First-principles data

Task: estimate the r2SCAN meta-GGA result for orthorhombic intermetallic Ca2Cu3Ga4 in No. 69.
Answer: calculated E_g 0.0 eV